Computed values

formula  symmetry  system  theory  outward displacement from the bulk site [Å]  lateral displacement from the bulk site [Å]  Bader charge [e]  shortest Cu-Cu distance [Å]
Cu3Sn(0 1 1) slab  Pmmn  D0a structure, axes b < c < a, 16.0 Å slab, relaxed in the 1×1 cell, cut between atomic planes 0.61 Å apart, with Cu outermost on both sides, for the Cu atom 0.99 Å below the outermost atom  r²SCAN  -0.15  0.19  -0.11  2.504